Formula, Case, Functional, Remark, Result
the reaction Ta(N(CH3)2)3(NH)* → Ta(N(CH3)2)3* + NH* on N-terminated ε-TaN(10-11), -, optB88-vdW//rev-vdW-DF2, the same calculation in rev-vdW-DF2 missed its lab check; the saddle has no imaginary mode on a rigid slab, "intrinsic activation energy of the surface step, from the adsorbed reactant 1.08 eV"
non-crystalline SiO2 with 4.1 surface OH groups per square nanometer, "reaction O-[C3H9Si]* + Hf(MeCp)2Me2 → O-Hf(MeCp)2Me* + [C3H9Si]Me (Hf(MeCp)2Me2 = dimethylbis(methylcyclopentadienyl)hafnium) at a full inhibitor layer of (dimethylamino)trimethylsilane (bound by SiMe3(NMe2) + H* → SiC3H9* + C2H7N; 2.8 per nm²), 1.45 nm² of surface per supercell", HSE06-D3(BJ)//r2SCAN+rVV10, not checked against measurements; a higher saddle may lie on the way; one patch of a glass that a learned potential made; the slab has a lower form, "transition-state level, with the zero of energy at the separated reactants 2.53 eV; transition-state energy relative to the adsorbed state 3.25 eV"
"(Y, Nb) co-doped monoclinic ZrO2 (P21/c) with 3.12% Y and 3.12% Nb on the cation sites", "zero external stress, random alloy modelled by one Zr30YNbO64 SQS", r²SCAN, not checked against measurements, average high-frequency dielectric constant ε_∞ 4.88
Er-doped rocksalt GaN with 25% of the cation sites substituted, "zero external stress, random alloy modelled by one Ga36Er12N48 SQS", HSE06 on r2SCAN+rVV10 geometries, this method missed its lab check; 4f levels left out, calculated E_gap (counting any defect levels) 2.75 eV